Pd2PtNiSi4 (space group Pm) was studied in PBEsol, where its formation energy equals -0.64 eV per atom.